Simulation summary

Crystal & Symmetry & System & Theory & Remark & Result \\
\hline
Zn3Hg3Se2S4 & Cm & - & Stillinger-Weber (force field) & - & lowest zone-center optical phonon frequency (negative if imaginary) 57.51 1/cm \\
trigonal MgZn$_{5}$O$_{6}$ & P31m & - & PET-MAD-S 1.6+D3(BJ) (machine-learned potential) & without LO-TO splitting & ω$_{max}$(Γ) 558 1/cm \\
tetragonal Mg$_{3}$BN$_{3}$ & P4/mmm & -2.4% [001] uniaxial strain & DFT (LDA) & - & elastic strain energy 5.161 meV per atom; σ$_{uniaxial}$ (tensile > 0) -6.611 GPa \\
tetragonal Ba$_{2}$Ag & I4/mmm & - & HISS & - & lowest zone-center optical phonon frequency (negative if imaginary) 49.84 1/cm \\